Computed values

PBEsol+DMFT gives Mn3Fe3Pt2Ni2 in P4mm, tetragonal (at 6 GPa) a long-time d-shell moment in the paramagnet (maximum over sites) of 3.561 μ_B and a maximum instantaneous local moment of a d shell of 3.720 μ_B.
PBEsol+DMFT predicts that V2Cu3Ni3 in Pmmm has a long-time d-shell moment in the paramagnet (maximum over sites) of 2.088 μ_B and a maximum instantaneous local moment of a d shell of 2.654 μ_B.
PBEsol+DMFT gives CrTi2NbN4 in R3m a long-time d-shell moment in the paramagnet (maximum over sites) of 2.423 μ_B and a maximum instantaneous local moment of a d shell of 2.765 μ_B.
PBEsol+DMFT gives Cr2MoCu12 in I4/m, tetragonal a long-time d-shell moment in the paramagnet (maximum over sites) of 3.907 μ_B and a maximum instantaneous local moment of a d shell of 4.054 μ_B.
PBEsol+DMFT gives LaFeO3 in Imma, orthorhombic (biaxial ε∥ = -0.8%, (001) plane) a long-time d-shell moment in the paramagnet (maximum over sites) of 4.631 μ_B and a maximum instantaneous local moment of a d shell of 4.664 μ_B.
PBEsol+DMFT predicts that Ba2CoB2O6 in R-3m, rhombohedral (biaxial ε∥ = +1.2%, (0001) plane) has a long-time d-shell moment in the paramagnet (maximum over sites) of 2.885 μ_B and a maximum instantaneous local moment of a d shell of 2.905 μ_B.
PBEsol+DMFT predicts that PdCo2Pt5Ni2 in P2/m, monoclinic (under uniaxial strain of +1% in the [100] direction) has a long-time d-shell moment in the paramagnet (maximum over sites) of 1.455 μ_B, a maximum instantaneous local moment of a d shell of 1.873 μ_B and a mass enhancement factor of 2.478.
PBEsol+DMFT predicts that FePtNi4 in Cmmm, orthorhombic (biaxial ε∥ = +3%, (100) plane) has a long-time d-shell moment in the paramagnet (maximum over sites) of 2.682 μ_B and a maximum instantaneous local moment of a d shell of 2.870 μ_B.
PBEsol+DMFT gives Ba2Nb5O9 in P4/mmm, tetragonal a long-time d-shell moment in the paramagnet (maximum over sites) of 0.148 μ_B, a maximum instantaneous local moment of a d shell of 1.551 μ_B and a mass enhancement factor of 1.160.
PBEsol+DMFT gives CrB-type NbB a long-time d-shell moment in the paramagnet (maximum over sites) of 0.000 μ_B, a maximum instantaneous local moment of a d shell of 1.683 μ_B and a mass enhancement factor of 1.069.
PBEsol+DMFT gives Fe3CoPt2Ni2 in Pmmm, orthorhombic (under uniaxial strain of -1.5% in the [100] direction) a long-time d-shell moment in the paramagnet (maximum over sites) of 2.411 μ_B and a maximum instantaneous local moment of a d shell of 2.696 μ_B.
PBEsol+DMFT predicts that CuV2Se4 in C2/m, monoclinic has a long-time d-shell moment in the paramagnet (maximum over sites) of 0.826 μ_B, a maximum instantaneous local moment of a d shell of 1.997 μ_B and a mass enhancement factor of 1.776.
PBEsol+DMFT gives FeCo2Ge in P4/mmm a long-time d-shell moment in the paramagnet (maximum over sites) of 2.454 μ_B and a maximum instantaneous local moment of a d shell of 2.677 μ_B.
PBEsol+DMFT gives FePt6In in P4/mmm a long-time d-shell moment in the paramagnet (maximum over sites) of 2.900 μ_B and a maximum instantaneous local moment of a d shell of 3.038 μ_B.
PBEsol+DMFT gives Ru3Co in Immm, orthorhombic (constrained to the Fe3Co lattice) a long-time d-shell moment in the paramagnet (maximum over sites) of 0.816 μ_B, a maximum instantaneous local moment of a d shell of 1.594 μ_B and a mass enhancement factor of 1.847.
PBEsol+DMFT predicts that SrTaNiAs2 in I-4m2, tetragonal has a long-time d-shell moment in the paramagnet (maximum over sites) of 0.081 μ_B, a maximum instantaneous local moment of a d shell of 0.991 μ_B and a mass enhancement factor of 1.103.